| Crystal | Symmetry | Method | Electronic contribution to the dielectric constant | n | Δn | R (below Eg) | αel [Å³ per formula unit] |
|---|---|---|---|---|---|---|---|
| RbPb2Br5 | I4/mcm | HSE06 hybrid DFT | 4.44 | 2.11 | 0.249 | 0.127 | 32.4 |